Computed values

[hybrid DFT (HSE06)] Cd2Be2STe3 (Pmm2), at the lattice parameters of Be2Hg2STe3: calculated VBM–CBM gap = 1.91 eV